Calculated properties

SOGGA predicts that a neutral V_Y center (next to 2 Al and 4 S) in Y₄AlS₃ (Cmmm) (32-atom supercell) has a mean density of states in a window of roughly ±0.4 eV centred on EF of 0.409 states/eV per atom.
GGA-PBEsol predicts that the Ti₄Fe(110) surface (I4/m) (slab thickness = 15.0 Å) has a surface energy per unit area of 1.94 J m⁻².
GGA-PBEsol predicts that a neutral Bᵢ center in Y₈GeAs₄S₃ (R3̄m) (32-atom simulation cell, with respect to the elemental phases) has an E_f of 2.45 eV.
EAM (force field) predicts that Mg₂PdAl (P6₃/mmc) has a bulk modulus B0 of 61 GPa.
HISS predicts that the (100) surface of YSc4AlN6 (C2/m) (9.5 Å film) (remark: doubtful: it includes the strain energy of another functional's geometry) has a surface energy per unit area of 2.91 J m⁻².
HLE17 predicts that the BaThSb₂(112̄0) surface (R3̄m) (slab thickness = 9.2 Å) has a calculated bandgap of 0.90 eV.
DD-RSH-CAM predicts that a neutral V_Br center in Fr₄ClBr₃ (Pm3̄m) (32-atom supercell) has a calculated maximum gap around the Fermi energy of 4.921 eV, a calculated energy gap between occupied and unoccupied states of 1.467 eV, a net spin magnetic moment per cell of 1 μ_B and a max. atomic spin moment ms of 0.010 μ_B.
GAM predicts that a neutral Nᵢ center in Mg₂Au₄AgZn (P4/mmm) (32-atom simulation cell, with respect to the elemental phases) (remark: doubtful: it includes the strain energy of another functional's geometry) has an E_f of 3.63 eV.